We ran LAK ΔSCF on r2SCAN geometries on an In atom (with a share of the trapped electrons; neighbours O at 2.15, 2.28, 2.38 and 2.41 Å; nearest metal In at 3.02 Å; 3.02 Å from the defect) at interstitial H (charge -1; as a hydroxyl; nearest metals In at 2.8 Å, In at 2.8 Å, In at 3.0 Å, In at 3.0 Å and In at 3.2 Å) in a-InGaO (In:Ga = 2:1) (remark: not checked against measurements; a learned potential made the glass; metals trap two of the electrons, and in HSE06 such forms are almost never as stable as charge +1; includes a lasting rearrangement of the glass; without the cell's charged background, about 0.2 eV higher per unit of positive charge) and found that its ΔEB(In 3d) with respect to the pristine-film In average is -0.35 eV.